[DFT-r2SCAN] rhombohedral ordered PbTe0.5S0.5 (space group R-3m): clamped-ion permittivity ε_∞ computed with the r2SCAN functional = 18.32
[DFT-r2SCAN] tetragonal Ta2Ca3O8 (space group I41/a): clamped-ion permittivity ε_∞ computed with the r2SCAN functional = 3.88
[DFT-r2SCAN] cubic ordered CdTe0.25S0.75 (space group P-43m): clamped-ion permittivity ε_∞ computed with the r2SCAN functional = 6.12
[DFT-r2SCAN] YAg3Te3 (space group R-3): clamped-ion permittivity ε_∞ computed with the r2SCAN functional = 10.12
[DFT-r2SCAN] rhombohedral Al2CS (space group R-3m): clamped-ion permittivity ε_∞ computed with the r2SCAN functional = 5.37
[DFT-r2SCAN] α-SrGeO3: clamped-ion permittivity ε_∞ computed with the r2SCAN functional = 2.86
[DFT-r2SCAN] triclinic InSb2Se (space group P-1): clamped-ion permittivity ε_∞ computed with the r2SCAN functional = 11.98
[DFT-r2SCAN] tetragonal BeCd3Se4 (space group I-42m): clamped-ion permittivity ε_∞ computed with the r2SCAN functional = 6.34